1. monoclinic hafnium oxide, Y-on-Hf substitution neighboring a missing O atom, 3-fold Hf-coordinated O site, mean distance 2.08 Å, total magnetic moment 1 μB for q = 0 and 0 μB for q = -1: HISS (remark: the host also self-traps holes; such values missed their lab check) photoluminescence linewidth at 0 K for recombination of a valence-band hole with the defect in charge state -1 0.50 eV
2. 4H-silicon carbide, Sc-on-Si substitution neighboring a vanadium-on-Si substitution, kk configuration on Si sites, total magnetic moment 0 μ_B for q = 0 and 1 μ_B for q = -1, metastable configuration for q = 0: hybrid DFT (HSE06) (remark: such values missed their lab check) free-to-bound emission linewidth at 0 K (electron capture in charge state 0) 0.42 eV, photoluminescence linewidth at 0 K for recombination of a valence-band hole with the defect in charge state -1 0.42 eV